When the Y–H complex (Y_Zr–H_i) in ordered Hf0.5Zr0.5O2 (space group Pc) (polar orthorhombic phase, Hf and Zr in alternate (001) planes, charge -1, spin 1/2, about C1 symmetry, nucleus: Zr with 7 O at 2.05 to 2.25 Å, 3.53 Å from the atom with the most spin) is calculated with HSE (remark: this charge is never the stable one), the Voronoi spin population of the atom is 0.017 electrons, the spin-up minus spin-down s occupation in the atom's PAW sphere is 0.004 electrons and the integrated d spin density inside the atomic PAW sphere is 0.014 electrons.

We ran HSE on a single oxygen vacancy flanked by 2 N that substitute for 2 O, near the interface of amorphous Al2O3 on amorphous InGaZnO4 (2.4 Å into the a-InGaZnO4 from interface 1) (remark: one site in one model; the glass itself may hold the carrier; involves a charge at which two N have bonded as N2 or its anion; a nearby site is lower; a lower state of another sort isn't counted; the defect moves or rebonds away from this site; includes a wider rearrangement of the stack; this method missed its lab check) and found that its (+5/+4) charge transition level above the VBM of amorphous InGaZnO4 is 1.91 eV.

When a C atom (in C8H21HfN2; bonded to 2 H, N and C; C-N 1.46 Å, C-C 1.53 Å; one of 3 alike) of the adsorbed product of the step O-Hf(NEt2)3* → O-HfH(NEt2)2* + EtN=CHMe (earlier: Hf(NEt2)4 binds at O-H and loses NEt2 as HNEt2) on α-cristobalite SiO2(101) with 4.9 Q³ silanols/nm² (coverage 0.61 × 10¹⁴ cm⁻²) is calculated with HSE06 ΔSCF on r2SCAN+rVV10 geometries (remark: not checked against measurements; the product may have lower forms), the core-level C 1s binding-energy shift (relative to C bonded to 2 H, N and C in gaseous Hf(NEt2)4, a mean over 8 such atoms) is -0.12 eV.

We ran PBEsol ΔSCF on r2SCAN+rVV10 geometries on a surface Hf atom (bonded to 6 O, and to N of the adsorbate; 1.8 Å below the adsorbate-free surface's top heavy atom) beside the adsorbed product of the step O-H* + O-Sn(NMe2)3* → (O)2Sn(NMe2)2* + HNMe2 (earlier: Sn(NMe2)4 binds at O-H and loses NMe2 as HNMe2) on hydroxylated m-HfO2(-111) with terminal and bridging OH coverages of 2.3 and 2.3 nm⁻² (coverage 0.76 × 10¹⁴ cm⁻²) (remark: its lab check passed, but had no case like this; its calibration, in a metal, may not carry over; the product may have lower forms; less sure for a transition metal in a compound) and found that its Hf 4f7/2 binding energy (referenced to the vacuum level of the adsorbate-free surface, calibrated to one measured line) is 21.01 eV.

When a freestanding 0.71-nm-thick (111)-oriented thin film of Au (space group Fm-3m) (slab of 3 atomic layers, ordered N adlayer (6.8 atoms/nm²) on the top surface, 300 K, transport along [1-21]) is calculated with PBEsol on rescaled r2SCAN geometries (remark: not checked against measurements), the ballistic Landauer conductance per unit width at μ − EF = -0.2 eV is 5.62 G₀/nm, the ballistic Landauer conductance per unit width at μ − EF = -0.1 eV is 5.78 G₀/nm, the ballistic Landauer conductance per unit width at μ − EF = +0.1 eV is 5.28 G₀/nm and the ballistic Landauer conductance per unit width at μ − EF = +0.2 eV is 4.04 G₀/nm.

When interstitial Ag in V2AlC (space group P63/mmc) is calculated with r²SCAN, the local magnetic moment on Ag is 0 μ_B, the relaxation volume ΔV_rel is 19.5 Å³, the d_min(Ag-Al) is 2.23 Å and the d_min(Ag-V) is 2.74 Å.

We ran r²SCAN on Zn at the Al position (ZnAl) in sapphire (Al2O3) (μ_tot(q = 0) = 1 μB, μ_tot(q = -1) = 0 μB) (remark: this method missed its lab check) and found that its acceptor level (0/-1) above Ev is 0.76 eV and its acceptor level (0/-1) below Ec is 6.39 eV.

We ran r²SCAN on a Zn atom (bonded to 3 O; to 4 O without the defect; 1.68 Å from the defect) at an O vacancy (charge 0; the missing O was bonded to 4 Zn; nearest metals Zn at 1.6 Å, Zn at 1.7 Å, Zn at 1.7 Å, Zn at 2.0 Å and Zn at 3.1 Å) in amorphous Ga-Zn oxide (Ga:Zn = 1:5) (remark: such values missed their lab check; a learned potential made the glass; the sign means little, as η is near 1) and found that its ⁶⁷Zn quadrupolar coupling constant C_Q is -16.7 MHz and its EFG tensor asymmetry is 0.91.